DFT results

* BaZnF4 [P21/c], (100) surface: r2SCAN ionization energy 8.05 eV
* ordered Sn0.5Ge0.5Te(001) surface [P2/m]: r2SCAN ionization energy 4.46 eV